* PbCuI₃ (space group R3m): r2SCAN+rVV10 crystallographic density D_x 6.08 g/cm³, E_hull (compound itself excluded from the hull) 52 meV atom⁻¹, atomization energy per atom 2.78 eV per atom